Simulation summary

| Crystal | System | Theory | Bader charge of Hf (ground state) [e] | Change in the Bader charge of Hf (from the perfect crystal) [e] |
|---|---|---|---|---|
| baddeleyite-type HfO2 | hafnium-site magnesium, charge -2, atom: Hf with 7 O at 2.00 to 2.30 Å, 3.2 Å from the defect | r2SCAN meta-GGA | 2.63 | -0.02 |